Computed values

Within PET-OMat-S+D3(BJ) (machine-learned potential), ZrSn3Se8 (space group P-3m1) (+3.38% shear strain between [11-20] and [0001]) is found to have a ΔE vs. the undeformed cell of 0.860 meV/atom and a σ_shear of 0.318 GPa. Co4VHf3 (space group P4/mmm) ((001) biaxial strain, ε = -2%) was studied in r2SCAN meta-GGA (remark: doubtful), where its ΔE vs. the undeformed cell equals 10.77 meV/atom and its average in-plane normal stress (+ tensile, − compressive) equals -5.943 GPa. Within r²SCAN-L, CdPb3Se4 (space group P4/mmm) (under biaxial strain of +2% in the (100) plane, other dimensions fixed) is found to have a ΔE vs. the undeformed cell of 7.717 meV/atom and an average in-plane normal stress (+ tensile, − compressive) of 2.090 GPa. t-lanthanum vanadate ([100] axis strained uniaxially by -2%) was studied in SevenNet-l3i5 (machine-learned potential), where its ΔE vs. the undeformed cell equals 2.925 meV/atom and its applied uniaxial stress (σ > 0 for tension) equals -3.073 GPa. LiNbO3-type lithium tantalate ([1-100] axis strained uniaxially by +1%) was studied in PET-OMAD-S (machine-learned potential), where its ΔE vs. the undeformed cell equals 0.636 meV/atom and its applied uniaxial stress (σ > 0 for tension) equals 1.918 GPa. Within PET-MAD-S 1.6 (machine-learned potential), Ni8Y2SiGe (space group Immm) (under biaxial strain of +2% in the (001) plane, other dimensions fixed) is found to have a ΔE vs. the undeformed cell of 11.56 meV/atom and an average in-plane normal stress (+ tensile, − compressive) of 6.568 GPa. Within SevenNet-0 (machine-learned potential), NbRbCs2OF5 (space group I4mm) (under biaxial strain of +2% in the (100) plane, other dimensions fixed) is found to have a ΔE vs. the undeformed cell of 2.668 meV/atom and an average in-plane normal stress (+ tensile, − compressive) of 0.904 GPa. Within EAM (force field), Cu5Ti (space group F-43m) ([110] axis strained uniaxially by +1%) is found to have a ΔE vs. the undeformed cell of 0.541 meV/atom and an applied uniaxial stress (σ > 0 for tension) of 1.249 GPa. Cd2MgTe3 (space group Cc) (uniaxially strained by +1% along [010], zero transverse strain) was studied in MACE-MPA-0 (machine-learned potential), where its ΔE vs. the undeformed cell equals 0.577 meV/atom and its applied uniaxial stress (σ > 0 for tension) equals 0.512 GPa. Within SevenNet-0 (machine-learned potential), Ga4ZnMn5 (space group P4/mmm) (under biaxial strain of +2.4% in the (001) plane, other dimensions fixed) is found to have a ΔE vs. the undeformed cell of 9.622 meV/atom and an average in-plane normal stress (+ tensile, − compressive) of 4.400 GPa. Within PET-MAD-S 1.6 (machine-learned potential), a sheet of Sn3S4Se2 (biaxial strain ε_∥ = +3%) is found to have a ΔE vs. the undeformed cell of 19.92 meV/atom and a mean normal membrane stress (tension positive) of 2.494 N/m. Rb2KCs3O6 (space group Imm2) ((001) biaxial strain, ε = -1.2%) was studied in SevenNet-l3i5 (machine-learned potential), where its ΔE vs. the undeformed cell equals 1.117 meV/atom and its average in-plane normal stress (+ tensile, − compressive) equals -0.600 GPa. Within SevenNet-0 (machine-learned potential), TiHf2SiO8 (space group Cmm2) ((001) biaxial strain, ε = -1%) is found to have a ΔE vs. the undeformed cell of 2.373 meV/atom and an average in-plane normal stress (+ tensile, − compressive) of -3.497 GPa. W5Cr2 (space group C2/m) (under biaxial strain of +2.4% in the (010) plane, other dimensions fixed) was studied in SevenNet-l3i5 (machine-learned potential), where its ΔE vs. the undeformed cell equals 29.57 meV/atom and its average in-plane normal stress (+ tensile, − compressive) equals 12.55 GPa. Within SevenNet-0 (machine-learned potential), Ti2Ta2Nb2C3 (space group C2/m) (+1.5% uniaxial strain along [100]) is found to have a ΔE vs. the undeformed cell of 1.406 meV/atom and an applied uniaxial stress (σ > 0 for tension) of 2.182 GPa. hawleyite (cadmium sulphide) (+2.25% shear, axes [110] and [001]) was studied in PET-OMAD-S (machine-learned potential), where its ΔE vs. the undeformed cell equals 0.985 meV/atom and its σ_shear equals 0.564 GPa.